MACE-MPA-0 (machine-learned potential) predicts that a NbVO5(010) slab [No. 8] (film thickness 7.4 Å) has a surface energy of 0.42 J/m^2.